First-principles data

Compound  Symmetry  System  Theory  Defect formation energy [eV]
HfN  I4/mmm  neutral N vacancy, under +0.75% of biaxial strain in the (001) plane, 32-atom cell, N-rich  DFT-r2SCAN  3.23
ordered Ge0.125Si0.875  No. 215  Si_i⁰ center, 32-atom cell, Si-rich  DFT-PBEsol  3.37